DFT results

1. MgTe (Fm-3m): HSE06+BSE refractive index at 589 nm with excitons 3.384
2. theta-alumina, +1.12% [100]/[010] shear strain: HSE06+BSE refractive index at 589 nm with excitons 1.802; vs experiment: unstrained Al2O3 (phase not stated): refractive index 1.77 (at 589 nm)
3. H₄Hg₂N₂BrCl (Pmm2, orthorhombic), under biaxial strain of -1.2% in the (001) plane: HSE06+BSE refractive index at 589 nm with excitons 2.131
4. lanthanum lutetium aluminum oxide LaLuAl₂O₆ (P4/mmm, tetragonal): HSE06+BSE refractive index at 589 nm with excitons 2.166
5. MgCdS2 (P3m1): G0W0+BSE refractive index at 589 nm with excitons 2.312
6. yttrium orthoaluminate (YAlO₃) (Pnma, orthorhombic), under biaxial strain of +0.5% in the (001) plane: HSE06+BSE refractive index at 589 nm with excitons 2.027; vs experiment: unstrained YAlO3 (Pnma): refractive index 1.938 (at 589 nm)
7. Ca₂H₃Br (P-3m1, trigonal), +1.6% axial strain along [0001] at fixed cross-section: HSE06+BSE refractive index at 589 nm with excitons 2.403